Computed values

Within r²SCAN+rVV10, Bi2MoO4(TeO3)2 (C2/c, #15) is found to have a ΔH_f of -1.54 eV/atom. Within r2SCAN, Sr2PuO5 (C2/c, #15) is found to have an absolute local spin moment on Pu including SOC of 1.75 μ_B.